Simulation summary

We ran PET-OMat-S (machine-learned potential) on Ta$_{6}$GaPb [Pm$\bar{3}$] and found that its bulk modulus is 173 GPa.